Relaxed structures from a DFT study of these cases:
- an In dangling bond (backed by two As and two O) with added OH near the interface of Al2O3 on In-terminated InAs(001)
- an In dangling bond (backed by two As and two O) near the interface of Al2O3 on In-terminated InAs(001)

They can include metastable forms and reference structures, such as a clean host or a free molecule. Learned potentials proposed many of the starting structures, and made any amorphous part.

A periodic cell (Al62As40H2In48O105), relaxed in r2SCAN:
257
Lattice="12.2171 0 0 0 12.2171 0 -0.1269 -0.2775 28.9809" pbc="T T T"
In 3.29 5.443 0.015
O 10.134 10.029 -0.001
In 2.692 0.176 0.326
In 8.949 6.127 0.54
In 6.311 8.741 0.502
In 11.936 9.03 0.473
In 6.166 2.98 0.595
In 9.221 11.847 0.624
As 1.391 4.182 1.438
As 4.45 7.31 1.642
As 1.459 10.565 1.769
As 10.741 1.33 1.9
As 4.414 1.481 1.862
As 7.411 10.594 1.991
As 7.559 4.562 2.111
As 10.641 7.401 2.058
In 0.082 5.792 3.23
In 3.004 8.954 3.2
In 2.865 3.002 3.329
In 9.167 2.921 3.368
In 9.063 9.028 3.395
In 0.029 12.047 3.441
In 5.904 12.142 3.439
In 5.916 6.026 3.481
As 1.51 7.425 4.795
As 1.492 1.409 4.939
As 7.571 1.399 4.872
As 4.416 4.437 4.94
As 10.723 4.41 4.883
As 7.53 7.529 4.937
As 4.451 10.476 4.865
As 10.632 10.537 4.909
In 9.12 5.952 6.35
In 6.03 2.912 6.402
In 12.166 8.936 6.353
In 2.995 12.045 6.415
In 9.081 12.069 6.416
In 12.15 2.883 6.467
In 2.962 5.995 6.48
In 6.029 9.046 6.453
As 4.533 1.35 7.942
As 7.579 4.447 7.903
As 10.634 7.441 7.931
As 1.445 10.509 7.898
As 10.588 1.381 7.966
As 1.44 4.428 7.987
As 4.547 7.489 7.986
As 7.562 10.562 7.981
In 9.097 8.976 9.448
In 3.027 9.067 9.444
In 12.134 12.035 9.424
In 2.993 2.883 9.457
In 9.071 2.94 9.475
In 6.07 5.925 9.5
In 12.098 5.9 9.526
In 6.056 12.093 9.53
As 1.533 7.452 10.883
As 1.426 1.362 10.97
As 7.565 1.449 11.044
As 4.549 4.345 11.004
As 7.601 7.452 11.023
As 10.631 10.517 10.954
As 4.495 10.591 11.047
As 10.559 4.394 11.112
In 3.029 5.945 12.44
In 0.038 8.982 12.363
In 6.025 8.978 12.496
In 9.13 12.093 12.457
In 2.969 -0.051 12.565
In 12.115 2.808 12.571
In 6.01 2.871 12.671
In 9.09 5.991 12.681
As 10.82 7.532 13.942
As 7.492 10.67 13.92
As 1.453 4.432 13.97
As 4.499 7.43 14.003
As 1.43 10.551 13.975
As 10.684 1.202 14.185
As 7.457 4.479 14.223
As 4.45 1.363 14.252
H 7.247 7.896 15.16
In 9.33 9.336 15.166
In 8.803 2.559 15.375
In 3.163 3.272 15.547
In -0.002 5.933 15.527
In 2.965 9.106 15.492
O 8.062 7.645 15.612
In 12.074 11.701 15.745
In 5.891 11.844 15.747
In 5.801 5.867 15.833
O 7.22 1.293 16.002
O 4.772 10.022 16.141
O 11.056 9.942 16.308
O 3.978 4.989 16.559
O 10.834 5.057 16.672
O 1.335 6.673 17.027
O 1.227 0.091 17.237
O 6.227 7.399 17.236
O 3.654 7.726 17.165
O 8.309 9.781 17.239
Al 5.088 8.725 17.316
O 2.368 2.624 17.364
O 8.93 2.652 17.424
O 9.76 7.708 17.514
Al 7.929 8.001 17.504
O 1.723 9.643 17.475
Al 2.983 6.081 17.611
Al 9.779 5.928 17.675
Al 7.265 1.347 17.771
O 11.452 1.745 17.785
O 8.115 5.319 17.767
O 6.002 0.082 17.948
Al 10.745 9.167 17.867
Al 0.922 1.683 17.956
Al 1.346 8.08 18.126
O 8.661 0.438 18.435
Al 1.86 11.14 18.397
Al 8.665 10.927 18.517
Al 8.206 3.774 18.565
O 5.729 9.647 18.622
Al 9.975 1.736 18.71
O 6.716 2.78 18.724
O 10.42 10.639 18.814
O 12.006 8.448 18.919
O 3.431 11.456 18.939
Al 2.919 3.14 18.987
O 2.579 4.872 18.982
Al 5.11 11.247 19.024
O 2.403 7.355 19.341
O 7.663 7.684 19.326
O 5.502 5.108 19.386
O 9.989 5.867 19.421
O 1.577 2.129 19.618
Al 6.374 6.504 19.793
O 9.187 3.03 19.857
O 0.779 11.534 19.879
Al 5.787 3.537 20.04
O 8.032 10.229 19.956
O 4.221 2.637 20.093
Al 6.584 9.156 20.202
Al 11.185 11.51 20.152
O 10.609 0.937 20.305
O 0.201 6.182 20.347
O 5.274 7.818 20.291
Al 1.914 5.71 20.443
O 11.528 3.412 20.454
Al 11.083 5.056 20.516
Al 11.641 7.829 20.574
Al 3.568 7.906 20.558
Al 9.001 6.68 20.72
O 5.55 10.788 20.787
O 9.902 8.185 20.924
Al 0.801 2.814 21.054
O 7.427 6.07 21.191
O 2.986 9.419 21.243
Al 1.534 -0.046 21.413
Al 10.086 2.4 21.357
Al 8.937 9.747 21.426
O 3.098 6.503 21.508
O 10.61 10.55 21.535
O 3.292 0.089 21.625
Al 4.222 1.648 21.649
O 6.684 3.584 21.568
O 1.699 4.238 21.587
O 5.921 1.087 21.658
O 10.068 5.58 21.835
O 7.363 8.806 21.925
Al 4.087 10.656 21.942
O 0.304 8.293 21.97
O 0.828 1.409 22.11
Al 6.596 11.74 22.248
O 8.765 1.684 22.347
O 8.276 11.171 22.35
Al 1.666 9.347 22.513
O 0.851 10.945 22.467
Al 7.069 2.181 22.6
Al 7.088 5.165 22.68
O 3.835 2.705 22.944
O 10.994 2.98 22.898
O 5.283 5.174 22.999
Al 4.037 6.413 22.967
O 4.83 7.932 23.121
Al 11.427 10.782 23.104
O 5.365 10.941 23.189
Al 8.98 0.21 23.448
Al 1.484 4.601 23.361
O 0.112 5.639 23.4
Al 6.54 8.166 23.375
O 10.853 0.231 23.512
O 8.465 4.362 23.496
Al 12.069 1.712 23.648
Al 10.406 5.022 23.555
O 3.02 10.407 23.606
O 7.156 0.586 23.789
Al 0.013 7.456 23.791
O 1.794 8.24 23.846
Al 4.8 3.74 23.918
O 2.837 5.585 24.044
O 7.234 6.632 23.956
O 6.357 2.863 24.182
O 11.501 9.387 24.179
O 1.066 3.157 24.277
O 10.459 6.77 24.285
Al 4.265 11.328 24.459
O 8.942 11.349 24.948
O 6.577 9.089 24.962
O 4.494 0.706 25.062
Al 8.338 3.637 25.1
Al 2.682 9.184 25.069
O 0.646 0.907 25.233
Al 6.497 1.293 25.333
O 10.07 4.162 25.315
O 4.508 4.525 25.549
Al 7.497 10.478 25.53
Al 3.412 5.956 25.722
Al 7.332 6.413 25.75
O 0.37 7.527 25.685
O 3.584 7.758 25.767
O 4.221 10.166 25.791
O 8.185 2.019 25.889
Al 1.322 2.471 25.875
Al 11.998 9.281 25.902
Al 10.46 6.915 26.019
O 1.449 10.155 26.012
O 7.267 4.636 26.145
Al 5.218 8.444 26.175
O 6.458 11.745 26.223
O 11.399 10.929 26.418
Al 0.695 11.788 26.412
O 5.854 6.869 26.537
O 8.755 7.123 26.485
Al 9.716 11.186 26.546
Al 4.11 1.407 26.64
O 5.657 2.258 26.717
O 2.771 2.397 26.749
Al 10.903 4.041 26.845
Al 5.68 4.059 26.77
O 10.744 8.448 26.947
O 8.438 9.975 26.927
O 0.182 3.134 27.013
O 2.299 5.652 27.057
O 11.404 5.721 27.057
Al 5.126 10.987 27.123
Al 0.763 6.601 27.162
Al 8.734 1.798 27.596
O 9.529 0.23 27.699
O 5.525 9.403 27.725
O 4.059 -0.016 27.752
Al 9.104 8.578 27.759
O 10.061 2.915 27.928
O 0.969 0.362 27.995
H 9.094 5.042 28.05
O 5.034 4.27 28.401
O 0.972 7.583 28.54
O 7.56 1.579 28.841
In 11.941 2.049 28.801
O 8.025 7.738 28.933

A periodic cell (Al62As40H2In48O105), relaxed in r2SCAN:
257
Lattice="12.2171 0 0 0 12.2171 0 -0.1269 -0.2775 28.9809" pbc="T T T"
In 3.295 5.432 0.014
O 10.125 10.023 0.003
In 2.701 0.172 0.322
In 8.942 6.123 0.531
In 6.308 8.737 0.497
In 11.933 9.023 0.457
In 6.169 2.972 0.591
In 9.21 11.844 0.613
As 1.385 4.183 1.435
As 4.439 7.313 1.631
As 1.449 10.566 1.757
As 10.726 1.326 1.896
As 4.409 1.486 1.857
As 10.633 7.402 2.046
As 7.401 10.594 1.984
As 7.549 4.565 2.105
In 0.069 5.794 3.222
In 2.989 8.956 3.189
In 2.853 3.003 3.324
In 9.155 2.923 3.359
In 9.054 9.026 3.383
In 0.017 12.044 3.43
In 5.891 12.142 3.431
In 5.9 6.03 3.468
As 1.489 7.434 4.785
As 1.472 1.413 4.929
As 7.551 1.407 4.861
As 4.399 4.445 4.931
As 10.701 4.419 4.874
As 7.508 7.535 4.924
As 4.428 10.485 4.854
As 10.614 10.542 4.898
In 9.084 5.951 6.338
In 12.147 8.947 6.345
In 6.008 2.919 6.392
In 6.012 9.062 6.438
In 2.971 12.051 6.407
In 9.06 12.075 6.4
In 12.128 2.891 6.452
In 2.941 6.004 6.465
As 4.504 1.366 7.93
As 10.563 1.39 7.948
As 7.552 4.446 7.905
As 10.587 7.46 7.904
As 1.418 10.524 7.895
As 1.415 4.44 7.969
As 4.522 7.507 7.963
As 7.529 10.588 7.97
In 2.958 2.893 9.445
In 9.064 9.003 9.431
In 3.015 9.086 9.431
In 12.104 12.057 9.419
In 9.036 2.92 9.474
In 6.033 5.943 9.477
In 12.049 5.915 9.479
In 6.024 12.12 9.526
As 1.465 7.483 10.823
As 10.581 10.555 10.944
As 1.395 1.38 10.969
As 4.501 4.377 10.984
As 7.562 7.475 10.996
As 4.471 10.615 11.04
As 7.533 1.449 11.074
As 10.551 4.38 11.077
In 0.023 9.046 12.323
In 2.895 5.932 12.377
In 5.997 8.996 12.492
In 9.06 12.058 12.511
In 2.944 -0.029 12.564
In 12.076 2.803 12.588
In 9.078 5.986 12.59
In 5.979 2.931 12.653
As 4.298 7.524 13.869
As 10.84 7.519 13.857
As 1.399 4.436 13.995
As 1.367 10.612 13.974
As 7.492 10.568 14
As 10.599 1.237 14.203
As 4.441 1.404 14.224
As 7.398 4.586 14.212
In 9.37 9.216 15.217
In 8.742 2.655 15.392
In 3.152 3.292 15.545
H 8.196 6.674 15.474
In 2.897 9.17 15.512
In -0.016 5.981 15.563
In 5.577 6.085 15.666
In 5.886 11.901 15.725
In 12.004 11.747 15.763
O 7.186 1.365 16.011
O 8.768 7.185 16.058
O 4.676 10.148 16.113
O 11.106 9.907 16.336
O 3.959 5.004 16.553
O 6.42 7.713 16.732
O 10.871 5.191 16.804
O 1.386 6.755 17.008
O 3.83 7.671 17.103
O 1.212 0.079 17.232
Al 5.159 8.82 17.179
O 8.301 9.825 17.164
O 2.37 2.612 17.356
O 8.941 2.691 17.437
O 1.818 9.643 17.489
Al 3.019 6.121 17.643
Al 7.982 8.073 17.564
Al 9.69 6.083 17.664
Al 7.254 1.385 17.784
O 11.452 1.728 17.787
O 6.006 0.096 17.94
O 8.064 5.355 17.864
Al 0.924 1.675 17.958
O 9.811 7.878 17.965
Al 10.858 9.25 17.962
Al 1.377 8.105 18.159
O 8.65 0.459 18.427
Al 1.876 11.161 18.404
Al 8.671 10.944 18.479
Al 8.238 3.808 18.603
O 5.656 9.648 18.605
Al 9.974 1.742 18.718
O 6.729 2.814 18.75
O 10.435 10.732 18.802
Al 2.928 3.129 18.977
O 2.573 4.858 18.976
O -0.085 8.582 19.032
Al 5.096 11.269 19.007
O 3.425 11.542 18.963
O 7.465 7.729 19.247
O 2.494 7.331 19.279
O 9.953 5.808 19.443
O 5.447 5.147 19.469
O 1.594 2.115 19.615
O 9.2 3.02 19.881
Al 6.364 6.506 19.894
O 8.045 10.198 19.905
O 0.787 11.544 19.885
O 4.227 2.638 20.092
Al 5.784 3.557 20.052
Al 6.557 9.16 20.167
Al 11.195 11.531 20.175
O 10.612 0.946 20.327
O 0.223 6.196 20.304
O 11.56 3.387 20.445
Al 1.929 5.683 20.445
O 5.266 7.829 20.389
Al 11.129 5.029 20.453
Al 11.651 7.84 20.602
Al 3.565 7.912 20.56
Al 9.103 6.571 20.836
O 5.555 10.803 20.767
O 9.896 8.137 20.97
Al 0.826 2.794 21.055
O 7.478 6.087 21.229
O 2.973 9.424 21.235
Al 1.547 -0.06 21.42
Al 10.1 2.407 21.37
Al 8.922 9.73 21.404
O 3.065 6.525 21.521
O 10.615 10.517 21.521
O 3.301 0.089 21.643
Al 4.227 1.651 21.647
O 6.696 3.599 21.576
O 1.71 4.228 21.589
O 5.928 1.097 21.657
O 10.165 5.501 21.85
O 7.35 8.827 21.919
Al 4.093 10.654 21.928
O 0.313 8.259 22.009
O 0.844 1.396 22.117
Al 6.598 11.742 22.232
O 8.285 11.189 22.305
O 8.779 1.699 22.366
Al 1.674 9.338 22.533
O 0.848 10.929 22.464
Al 7.078 2.186 22.598
Al 7.095 5.163 22.706
O 3.834 2.715 22.937
O 11.019 2.978 22.913
O 5.286 5.184 22.992
Al 4.033 6.421 22.97
Al 11.424 10.762 23.1
O 4.823 7.934 23.173
O 5.37 10.935 23.174
Al 8.985 0.206 23.432
Al 1.518 4.575 23.371
O 0.15 5.612 23.436
Al 6.541 8.172 23.371
O 10.861 0.218 23.498
O 8.479 4.36 23.504
Al 10.476 4.968 23.574
O 3.021 10.401 23.603
Al 12.086 1.694 23.654
O 7.161 0.577 23.782
Al 0.035 7.43 23.803
Al 4.804 3.746 23.913
O 1.812 8.23 23.865
O 7.242 6.637 23.954
O 2.857 5.575 24.051
O 6.355 2.86 24.177
O 11.505 9.38 24.189
O 1.091 3.134 24.284
O 10.482 6.738 24.286
Al 4.272 11.323 24.447
O 8.951 11.339 24.93
O 6.588 9.088 24.96
O 4.501 0.7 25.057
Al 8.36 3.632 25.102
Al 2.697 9.179 25.082
O 0.649 0.893 25.239
Al 6.504 1.289 25.325
O 10.098 4.132 25.317
O 4.522 4.52 25.55
Al 7.505 10.476 25.523
Al 3.429 5.953 25.73
Al 7.346 6.41 25.746
O 0.374 7.518 25.694
O 3.587 7.754 25.795
O 4.231 10.163 25.782
O 8.192 2.014 25.886
Al 1.331 2.455 25.886
Al 12.006 9.273 25.907
Al 10.476 6.908 26.019
O 1.458 10.146 26.022
O 7.283 4.632 26.142
Al 5.229 8.437 26.169
O 6.469 11.743 26.218
O 11.405 10.919 26.425
Al 0.702 11.778 26.419
O 5.865 6.862 26.53
O 8.769 7.121 26.477
Al 9.724 11.184 26.531
Al 4.122 1.399 26.637
O 5.668 2.252 26.713
O 2.781 2.385 26.758
Al 5.695 4.053 26.767
Al 10.916 4.03 26.855
O 8.45 9.972 26.915
O 0.192 3.121 27.022
O 10.757 8.438 26.96
O 2.306 5.638 27.057
O 11.412 5.71 27.062
Al 5.136 10.982 27.115
Al 0.772 6.588 27.168
Al 8.738 1.793 27.593
O 4.069 -0.025 27.749
O 9.532 0.225 27.688
O 5.536 9.398 27.716
Al 9.107 8.575 27.756
O 10.065 2.908 27.932
O 0.973 0.357 27.998
H 9.096 5.038 28.043
O 5.042 4.265 28.396
O 0.979 7.566 28.549
O 7.565 1.57 28.84
In 11.943 2.039 28.81
O 8.019 7.733 28.92

A periodic cell (Al62As40H2In48O105), relaxed in r2SCAN:
257
Lattice="12.2171 0 0 0 12.2171 0 -0.1269 -0.2775 28.9809" pbc="T T T"
In 3.294 5.44 0.022
O 10.132 10.03 0.008
In 2.695 0.17 0.328
In 8.951 6.125 0.539
In 6.312 8.735 0.503
In 11.938 9.031 0.469
In 6.169 2.964 0.594
In 9.213 11.851 0.623
As 1.391 4.179 1.438
As 4.448 7.31 1.641
As 1.457 10.564 1.769
As 10.741 1.326 1.901
As 4.413 1.477 1.863
As 7.408 10.591 1.991
As 7.558 4.556 2.103
As 10.643 7.4 2.054
In 0.08 5.789 3.226
In 3.002 8.953 3.197
In 2.863 3.001 3.328
In 9.167 2.92 3.361
In 9.062 9.024 3.388
In 0.027 12.044 3.44
In 5.901 12.138 3.439
In 5.916 6.022 3.471
As 1.505 7.425 4.788
As 1.489 1.408 4.935
As 7.567 1.4 4.864
As 4.415 4.438 4.933
As 10.717 4.41 4.878
As 7.523 7.527 4.93
As 4.443 10.476 4.863
As 10.628 10.534 4.902
In 9.11 5.949 6.341
In 12.162 8.936 6.346
In 6.025 2.912 6.394
In 6.021 9.044 6.447
In 2.987 12.044 6.412
In 9.074 12.066 6.403
In 12.145 2.882 6.458
In 2.96 5.997 6.469
As 4.525 1.355 7.933
As 7.571 4.446 7.898
As 10.622 7.444 7.917
As 1.435 10.51 7.894
As 10.582 1.376 7.952
As 1.438 4.429 7.972
As 4.531 7.495 7.981
As 7.552 10.565 7.968
In 2.984 2.886 9.448
In 9.086 8.982 9.432
In 3.014 9.073 9.448
In 12.124 12.037 9.419
In 9.059 2.925 9.459
In 6.057 5.93 9.485
In 12.094 5.906 9.498
In 6.043 12.092 9.517
As 1.498 7.464 10.877
As 10.611 10.524 10.947
As 1.417 1.365 10.96
As 7.559 1.435 11.035
As 4.535 4.355 10.992
As 7.588 7.459 11.003
As 4.492 10.593 11.04
As 10.579 4.37 11.073
In 2.992 5.944 12.418
In 0.01 8.998 12.365
In 6.026 8.981 12.501
In 9.113 12.082 12.471
In 2.962 -0.046 12.551
In 12.111 2.797 12.578
In 6 2.867 12.642
In 9.098 5.961 12.592
As 4.424 7.487 13.949
As 10.782 7.527 13.931
As 7.464 10.667 13.931
As 1.449 4.429 13.968
As 1.409 10.569 13.968
As 10.663 1.205 14.188
As 4.436 1.382 14.234
As 7.453 4.487 14.17
In 9.23 9.283 15.198
In 8.775 2.571 15.361
H 8.723 6.76 15.438
In 3.208 3.324 15.542
In 0.017 5.956 15.516
In 2.947 9.151 15.502
In 5.844 6.048 15.686
O 8.074 7.437 15.663
In 12.043 11.69 15.743
In 5.862 11.872 15.741
O 7.195 1.311 15.995
O 4.753 10.06 16.148
O 11.018 9.927 16.287
O 4.027 5.053 16.498
O 10.839 5.092 16.658
O 1.355 6.683 17.023
O 1.208 0.105 17.228
O 6.217 7.429 17.236
O 3.642 7.774 17.165
O 8.267 9.707 17.223
O 2.393 2.641 17.347
Al 5.095 8.759 17.31
O 8.913 2.651 17.413
Al 7.94 7.909 17.544
O 1.709 9.667 17.466
Al 3.023 6.093 17.573
O 9.797 7.703 17.583
Al 9.847 5.926 17.748
Al 7.269 1.349 17.765
O 11.456 1.787 17.778
O 8.173 5.346 17.806
O 5.999 0.089 17.95
Al 0.927 1.711 17.929
Al 10.79 9.158 17.865
Al 1.391 8.09 18.125
O 8.671 0.41 18.386
Al 1.852 11.163 18.393
Al 8.658 10.89 18.479
Al 8.208 3.779 18.564
O 5.708 9.659 18.643
Al 9.973 1.731 18.693
O 6.722 2.778 18.733
O 10.419 10.625 18.797
O 12.048 8.455 18.928
O 3.423 11.479 18.94
Al 2.938 3.149 18.976
O 2.617 4.887 18.96
Al 5.103 11.264 19.033
O 5.524 5.106 19.422
O 2.425 7.366 19.354
O 7.659 7.668 19.352
O 10.037 5.867 19.481
O 1.585 2.146 19.594
O 9.194 3.023 19.845
Al 6.38 6.5 19.851
O 8.039 10.22 19.942
O 0.774 11.537 19.878
O 4.226 2.639 20.1
Al 5.8 3.529 20.057
Al 11.178 11.506 20.139
Al 6.585 9.161 20.205
O 10.603 0.933 20.288
O 5.286 7.824 20.323
Al 1.949 5.718 20.429
O 0.234 6.186 20.367
O 11.533 3.41 20.484
Al 11.126 5.061 20.582
Al 11.66 7.834 20.576
Al 3.581 7.915 20.575
Al 9.026 6.669 20.768
O 5.555 10.806 20.796
O 9.917 8.182 20.939
Al 0.823 2.812 21.04
O 7.447 6.072 21.233
O 2.995 9.427 21.255
Al 1.533 -0.05 21.413
Al 10.09 2.398 21.352
Al 8.941 9.748 21.42
O 3.117 6.503 21.515
O 10.614 10.551 21.528
O 3.29 0.096 21.632
O 6.696 3.584 21.585
O 1.719 4.237 21.573
O 5.919 1.096 21.673
Al 4.221 1.655 21.66
O 10.081 5.573 21.878
O 7.37 8.812 21.932
O 0.312 8.295 21.98
Al 4.091 10.667 21.952
O 0.827 1.412 22.1
Al 6.598 11.746 22.25
O 8.769 1.68 22.34
O 8.278 11.176 22.34
Al 1.673 9.348 22.524
O 0.856 10.945 22.47
Al 7.077 2.182 22.616
Al 7.096 5.158 22.709
O 10.981 2.981 22.919
O 3.827 2.713 22.953
O 5.293 5.173 23.016
Al 4.049 6.413 22.978
O 4.842 7.931 23.14
Al 11.431 10.777 23.101
O 5.371 10.947 23.198
Al 8.987 0.208 23.442
Al 1.503 4.594 23.354
O 0.13 5.631 23.401
Al 6.553 8.165 23.384
O 10.859 0.228 23.506
O 8.466 4.347 23.521
Al 12.071 1.713 23.646
Al 10.422 4.997 23.584
O 3.024 10.411 23.616
O 7.167 0.59 23.796
Al 0.025 7.446 23.797
Al 4.799 3.739 23.931
O 1.805 8.238 23.854
O 2.848 5.581 24.049
O 7.246 6.632 23.974
O 6.349 2.857 24.197
O 11.506 9.385 24.183
O 1.074 3.153 24.272
O 10.478 6.754 24.304
Al 4.272 11.329 24.469
O 8.949 11.347 24.945
O 6.586 9.09 24.969
O 4.502 0.707 25.071
Al 8.348 3.636 25.127
Al 2.691 9.183 25.078
O 0.649 0.906 25.232
Al 6.501 1.293 25.342
O 10.08 4.157 25.337
Al 7.504 10.479 25.533
O 4.513 4.527 25.562
Al 3.415 5.955 25.729
O 0.38 7.526 25.694
Al 7.342 6.415 25.767
O 3.593 7.755 25.776
O 4.228 10.165 25.798
O 8.188 2.018 25.906
Al 1.324 2.47 25.874
Al 12.006 9.28 25.905
Al 10.473 6.914 26.035
O 1.457 10.154 26.017
O 7.273 4.637 26.163
Al 5.227 8.444 26.181
O 6.466 11.746 26.228
O 11.406 10.927 26.418
Al 0.702 11.788 26.411
O 8.768 7.125 26.496
Al 9.725 11.188 26.543
Al 4.114 1.408 26.648
O 5.867 6.874 26.555
O 5.662 2.257 26.734
O 2.774 2.398 26.747
Al 5.684 4.059 26.782
Al 10.91 4.042 26.867
O 8.448 9.977 26.928
O 0.185 3.127 27.017
O 10.757 8.449 26.961
O 2.304 5.65 27.064
O 11.415 5.721 27.074
Al 5.133 10.988 27.129
Al 0.773 6.602 27.173
Al 8.742 1.794 27.608
O 9.543 0.23 27.699
O 5.533 9.405 27.731
O 4.064 -0.017 27.757
Al 9.111 8.581 27.767
O 10.066 2.914 27.946
O 0.975 0.36 27.995
H 9.096 5.041 28.048
O 5.037 4.267 28.412
O 0.984 7.584 28.55
In 11.948 2.041 28.806
O 7.571 1.559 28.854
O 8.029 7.737 28.937
